Simulation summary

| compound | space group | system | theory | remark | result |
|---|---|---|---|---|---|
| cadmium mercury telluride Cd4HgTe5 | No. 160 | +0.8% (0001) biaxial strain | PBEsol | - | unit-cell edge length a 4.635 angstrom; unit cell dimension c 55.83 angstrom; calculated density 6.178 g/cc; average nearest-neighbor distance ⟨d_NN⟩ 2.817 angstrom; shortest Cd nearest-neighbour distance 2.814 angstrom; longest Cd–neighbour distance in the first coordination sphere 2.825 angstrom |
| Ge3C | No. 156 | - | PBE | - | mean atomic volume 17.8 Å³/atom |
| PtPd2NiSi4 | Pm | - | LDA | - | mean atomic volume 13.7 Å³/atom |
| Zn4PbSe3Te2 | No. 160 | at the lattice parameters of CdZn4Se3Te2 | PBEsol | - | calculated direct band gap 0.632 eV |
| yttrium scandium indium nitride YSc2In3N6 | No. 156 | - | PET-OMAD-S (machine-learned potential) | - | mean atomic volume 12.4 Å³/atom |
| cadmium zinc sulfide CdZn3S4 | No. 156 | under biaxial strain of +3% in the (0001) plane, other dimensions fixed | PBEsol | - | hole effective mass (harmonic mean over directions) 0.495 m_0; strain-induced change in total energy 16.74 meV/atom; mean in-plane stress σ_∥ (positive = tensile) 4.366 GPa |
| Mg4HgS3Se2 | No. 160 | - | PBEsol | - | calculated band-gap energy 0.84 eV |
| zinc mercury bromide ZnHgBr4 | - | ultrathin sheet, in-plane strain: +2.4%, biaxial | PBE | without LO-TO splitting | ω_max(Γ) 143 cm^-1 |
| ScTeCl | - | ultrathin sheet, +2% uniaxial strain along the shortest lattice vector, other dimensions fixed | r2SCAN | - | effective mass of electrons 0.88 m_0 |
| Ir-Al compound IrAl | No. 62 | at the lattice parameters of IrSi | r2SCAN | - | N(E) within ~0.2 eV of E_F 0.439 states/eV per atom |
| Sn2SSe3 | No. 6 | ε_[001] = +1.6%, uniaxial | PET-OMAD-S+D3(BJ) (machine-learned potential) | - | strain-induced change in total energy 1.420 meV/atom; uniaxial normal stress (compression negative) 1.262 GPa |
| K2HgSnCl6 | P4/mmm | - | PBE | - | unit-cell edge length a 5.452 angstrom; unit cell dimension c 10.89 angstrom; calculated density 3.130 g/cc; average nearest-neighbor distance ⟨d_NN⟩ 2.891 angstrom |
| ThGe2 | I41/amd | -2.25% biaxial strain in the (001) plane, other dimensions held | r2SCAN | - | N(E) within ~0.2 eV of E_F 0.430 states/eV per atom; strain-induced change in total energy 15.82 meV/atom; mean in-plane stress σ_∥ (positive = tensile) -5.408 GPa |
| Mg2GeSiO6 | No. 146 | -0.5% (0001) biaxial strain | PBE | - | calculated band-gap energy 4.77 eV |
| SiGe | P-6m2 | - | LDA | - | Voigt–Reuss–Hill shear modulus 61.26 GPa; aggregate Young's modulus Y (VRH) 148.4 GPa; elastic stiffness c11 178.8 GPa; elastic stiffness c12 46.60 GPa; elastic stiffness c13 29.36 GPa |
| Co3PtGe2Si2 | No. 6 | P = 6 GPa | r2SCAN | - | unit-cell edge length a 5.256 angstrom; cell parameter along the b axis 3.226 angstrom; unit cell dimension c 5.969 angstrom; calculated density 9.407 g/cc; average nearest-neighbor distance ⟨d_NN⟩ 2.300 angstrom; shortest Pt nearest-neighbour distance 2.411 angstrom |